[RPBE//rev-vdW-DF2] HCOOH* → HCO* + OH* step on chd-precovered Ru(10-15) (1.2 chd nm⁻²), 1.69 nm² cell, chd: 1,3-cyclohexadiene: transition-state energy relative to the adsorbed reactant = 0.39 eV, transition-state energy relative to the separately adsorbed products = 0.69 eV
[r2SCAN+rVV10//rev-vdW-DF2] the reaction SiH2I2* → SiHI2* + H* on Si-terminated C54-TiSi2(111) precovered with 3.7 N(CH3)2 per nm², 1.36 nm² cell (remark: the same calculation in rev-vdW-DF2 missed its lab check on clean surfaces' barriers; it may split as it lands): transition-state energy relative to the adsorbed reactant = 1.11 eV
[r2SCAN+rVV10//rev-vdW-DF2] the reaction cyclo[CH(SiI)CHCHCHCH]* → cyclo[CH(Si)CHCHCHCH]* + I* on Co/Si-terminated CoSi2(110) (remark: the same calculation in rev-vdW-DF2 missed its lab check): transition-state energy relative to the adsorbed reactant = 0.28 eV
[rev-vdW-DF2] reaction cyclo[CH(Si)CHCHCHCH]* → (Cp)* + Si* on Si-terminated HfSi(210) (axes b < c < a) (remark: this method missed its lab check; the barrier may be too low, as DFT didn't follow the whole path): transition-state energy relative to the adsorbed reactant = 0.25 eV
[RPBE//rev-vdW-DF2] surface reaction MoO2Cl2_ads → MoOCl2_ads + O_ads on Mo(321) with 16.2 × 10¹⁴ cm⁻² of preadsorbed B, 1.11 nm² cell (remark: it may split as it lands; the search may have missed a lower arrangement of the layer): transition-state energy relative to the adsorbed reactant = 1.40 eV
[r2SCAN+rVV10//rev-vdW-DF2] reaction NiCp2* → Ni(Cp)* + (Cp)* on Ni/Si-terminated NiSi(010) (axes b < a < c) (remark: the same calculation in rev-vdW-DF2 missed its lab check; the path may rise further; only an estimate, as no saddle converged): transition-state energy relative to the adsorbed reactant = 1.06 eV, transition-state energy relative to the gas-phase reactant = -1.01 eV
[optB88-vdW//rev-vdW-DF2] the reaction Al(CH3CH(CH2)CH3)(iPr-amd)* → Al(iPr-amd)* + CH3CH(CH2)CH3* on Al-terminated Ni2Al3(10-11), iPr-amd: N,N'-diisopropylacetamidinate (remark: the same calculation in rev-vdW-DF2 missed its lab check; a much lower path may exist): transition-state energy relative to the adsorbed reactant = 1.31 eV
[rev-vdW-DF2] decomposition of adsorbed OC(O)CHCO to adsorbed CHC(O)O and adsorbed CO on the Rh(100) surface (remark: this method missed its lab check): transition-state energy relative to the adsorbed reactant = 0.88 eV
[RPBE//rev-vdW-DF2] loss of one H atom from adsorbed CH2CNH to the Hf/N-terminated HfN(100) surface, leaving CH2CN* and H*: transition-state energy relative to the adsorbed reactant = 1.17 eV, transition-state energy relative to the gas-phase reactant = -0.61 eV
[optB88-vdW//rev-vdW-DF2] the reaction NiCp(NO)* → Ni(cyclo[CCHCHCHCH])(NO)* + H* on Si-terminated NiSi2(111) precovered with 15.6 Ni per nm², 1.15 nm² cell (remark: the same calculation in rev-vdW-DF2 missed its lab check on clean surfaces' barriers): transition-state energy relative to the adsorbed reactant = 0.74 eV, transition-state energy relative to the gas-phase reactant = -1.71 eV
[r2SCAN+rVV10//rev-vdW-DF2] C2H5* dissociation into CH3* and CH2* on the Al/Ru-terminated RuAl(110) surface (remark: the same calculation in rev-vdW-DF2 missed its lab check; the slab's lower magnetic state isn't used): transition-state energy relative to the adsorbed reactant = 1.22 eV
[r2SCAN+rVV10//rev-vdW-DF2] SiH2I2* → SiH2I* + I*, Co/Si-terminated CoSi(100), 3.2 Me-amd nm⁻² precoverage, 1.56 nm² cell, Me-amd: N,N'-dimethylacetamidinate (remark: the same calculation in rev-vdW-DF2 missed its lab check on clean surfaces' barriers; it may split as it lands; the layer has a lower arrangement that the search missed; the saddle has no imaginary mode on a rigid slab; the saddle is mainly another motion than the bond's breaking; the slab's lower magnetic state isn't used): transition-state energy relative to the adsorbed reactant = 0.36 eV
[rev-vdW-DF2] cleavage of oxygen from surface-bound MoOI, with MoI and O both staying adsorbed, on Mo5Si3(110) terminated by silicon (remark: this method missed its lab check): transition-state energy relative to the adsorbed reactant = 0.49 eV
[r2SCAN+rVV10//rev-vdW-DF2] reaction chd* → cyclo[CH2CHCHCHCHCH]* + H* on Ir(111) precovered with 1.9 hfac per nm², 1.61 nm² cell, chd: 1,3-cyclohexadiene, hfac: hexafluoroacetylacetonate (remark: the same calculation in rev-vdW-DF2 missed its lab check on clean surfaces' barriers): transition-state energy relative to the adsorbed reactant = 0.41 eV
[rev-vdW-DF2] Cl elimination from adsorbed SiHCl3 to adsorbed SiHCl2 on Si-terminated PtSi(011) (lattice axes b < a < c) carrying 5.1 F/nm², 1.58 nm² cell (remark: this method missed its lab check on clean surfaces' barriers): transition-state energy relative to the adsorbed reactant = 1.72 eV, transition-state energy relative to the gas-phase reactant = 1.38 eV
[optB88-vdW//rev-vdW-DF2] elementary step CH3C(CH3)OH* + * → CH3C(CH2)OH* + H* on Pt(111) (remark: the same calculation in rev-vdW-DF2 missed its lab check): transition-state energy relative to the adsorbed reactant = 0.84 eV